We ran MACE-MPA-0+D3(BJ) (machine-learned potential) on MgIn2SiO6 [#146] and found that its lowest optical-branch frequency at the BZ center (negative for an imaginary mode) is 135.5 1/cm.

When CaSb2SnO6 [R3] is calculated with GGA-PBEsol, the lowest optical-branch frequency at the BZ center (negative for an imaginary mode) is 66.00 1/cm, the average ε_∞ is 4.481, the zero-frequency electronic refractive index (directional average) is 2.117 and the signed birefringence (n_ε − n_ω) is -0.078.